RuNbO4 (#65); GGA-PBEsol; D(E) averaged from about 0.2 eV below to about 0.2 eV above EF 0.686 states/eV per atom; spin polarization P close to the Fermi level -14.52 %; highest spin moment of any atom 0.195 Bohr magnetons
Ti2MnOs (#225), P = 4.5 GPa; revPBE; D(E) averaged from about 0.2 eV below to about 0.2 eV above EF 0.656 states/eV per atom; mean Fermi velocity ⟨vF⟩ 4.345 10⁵ m/s; spin polarization P close to the Fermi level -24.60 %; highest spin moment of any atom 0.619 Bohr magnetons
TiNbN2 (I41/amd); rev-vdW-DF2; D(E) averaged from about 0.2 eV below to about 0.2 eV above EF 0.459 states/eV per atom; total energy with respect to the Pmm2 structure -113.8 meV atom⁻¹
RhNiAl2 (P4/mmm); GGA-PBEsol; D(E) averaged from about 0.2 eV below to about 0.2 eV above EF 0.424 states/eV per atom; mean Fermi velocity ⟨vF⟩ 4.572 10⁵ m/s
LaAgNi (#187); vdW-DF; D(E) averaged from about 0.2 eV below to about 0.2 eV above EF 0.720 states/eV per atom; mean Fermi velocity ⟨vF⟩ 3.432 10⁵ m/s; elastic constant C11 80.05 GPa; elastic constant C12 95.20 GPa; elastic constant C13 45.31 GPa; elastic constant C33 73.76 GPa
Sr3Ti3In2C2 (#115), at the lattice parameters of Sr3Hf3In2C2; LDA; D(E) averaged from about 0.2 eV below to about 0.2 eV above EF 0.650 states/eV per atom
ZnNiPCl (#119), P = 3 GPa; PW91; D(E) averaged from about 0.2 eV below to about 0.2 eV above EF 0.548 states/eV per atom
FeCo2Si (Fm-3m), +1% biaxial strain in the (001) plane, other dimensions held; PW91 (remark: doubtful); D(E) averaged from about 0.2 eV below to about 0.2 eV above EF 0.954 states/eV per atom; spin polarization P close to the Fermi level -59.60 %